## a-SiO$_{2}$ slab with 4.1 surface OH per nm², MoCl5 adsorbed on a full inhibitor layer of bis(dimethylamino)dimethylsilane (bound by SiMe2(NMe2)2 + H* → SiC4H12N* + C2H7N; 2.1 per nm²), 1.45 nm² slab cell, gas phase at 10 Pa
transition-state theory on r2SCAN+rVV10 results
remark: not checked against measurements; one patch of a glass that a learned potential made; the slab has a lower form; with estimated vibrations
log10 of the equilibrium fractional coverage by the intact molecule, ignoring reactions (400 °C): -7.0

## non-crystalline Si$_{3}$N$_{4}$ with 4.3 surface NH$_{2}$ and 4.3 surface NH per square nanometer, HfCl4 adsorbed on a full inhibitor layer of butylamine (bound by BuNH2 → C4H11N*; 1.7 per nm²), less one molecule per cell,, 1.16 nm² slab cell, gas phase at 10 Pa
transition-state theory on ωB97M-V//r2SCAN+rVV10 results
remark: not checked against measurements; one patch of a glass that a learned potential made; the slab has a lower form; with estimated vibrations
log10 of the equilibrium fractional coverage by the intact molecule, ignoring reactions (250 °C): 0.0